Calculated properties

C2H6N4S2 (P21/c, monoclinic) / r²SCAN+D3(BJ) / mean electron effective mass: 3.47 m_e
PbH3BrClF (Pnma, orthorhombic) / HISS / mean electron effective mass: 1.39 m_e
AgSc2AsSe2 (I-4m2, tetragonal) / PBEsol / mean electron effective mass: 1.08 m_e
SnW2O8 (P-3m1) / LDA+U (remark: doubtful) / mean electron effective mass: 2.49 m_e
Tl2FeSe2 (Ibam, orthorhombic) / HISS (remark: not the ground state) / mean electron effective mass: 1.23 m_e
ordered Ga0.25Al0.75P0.75As0.25 (R3m, rhombohedral) / HSE06 / mean electron effective mass: 0.32 m_e
SnO2 (I4/m, tetragonal), sheared by +3.38% between the [100] and [001] axes / r2SCAN / mean electron effective mass: 0.31 m_e; vs experiment: unstrained SnO2 (P42/mnm): electron mass 0.3 m_e (density-of-states)
SnZn4Se5 (I-4m2, tetragonal) / PBEsol / mean electron effective mass: 0.39 m_e
HfO2 (Pca21), -0.75% uniaxial strain along [001] / PBEsol / mean electron effective mass: 1.82 m_e
Cu2CdSiTe4 (Ama2, orthorhombic) / PBEsol+D3(BJ) / mean electron effective mass: 0.08 m_e
CaCdNb4O12 (C2/m, monoclinic), ε_[010] = -1%, uniaxial / r2SCAN / mean electron effective mass: 1.54 m_e
Cu2BiSbS2F4 (Amm2, orthorhombic) / vdW-DF3-opt1 / mean electron effective mass: 0.48 m_e
Ca2Zr3O8 (C2/m, monoclinic) / PBEsol / mean electron effective mass: 1.04 m_e
C34H16 (P21/c), -2.25% biaxial strain in the (001) plane / HSE06+D3 / mean electron effective mass: 1.16 m_e
Pb6STe5 (C2/m, monoclinic), (010) biaxial strain, ε = -2% / GLLB-SC / mean electron effective mass: 0.16 m_e
C5H4N2O2 (P21/m), -2% uniaxial strain along [010] / optB88-vdW (remark: doubtful: the result may have an error that comes from the set-up or the analysis) / mean electron effective mass: 3.31 m_e
C16H6F4N2O2 (P21/c, monoclinic), 2 GPa / r²SCAN+D3(BJ) (remark: doubtful: two programs disagree under rVV10) / mean electron effective mass: 3.89 m_e
Ag2InF5 (Cmcm), +1% biaxial strain in the (010) plane / r2SCAN / mean electron effective mass: 0.51 m_e
Cs4BiPO5 (Cm) / AM05 / mean electron effective mass: 0.95 m_e
C7H3F2N (P21/m), at 3 GPa / r²SCAN+D3(BJ) (remark: doubtful) / mean electron effective mass: 2.02 m_e
Na2SrBe2F8 (R-3m, rhombohedral) / r2SCAN / mean electron effective mass: 0.57 m_e
CdI2-type SiS2, sheared by +2.25% between the [0001] and [11-20] axes / r²SCAN+D3(BJ) (remark: doubtful) / mean electron effective mass: 0.38 m_e
CS2 (Cmce, orthorhombic), 4 GPa / rVV10 (remark: doubtful) / mean electron effective mass: 0.54 m_e
MgPb3S4 (C2/m, monoclinic), (001) biaxial strain, ε = +2% / r2SCAN / mean electron effective mass: 0.28 m_e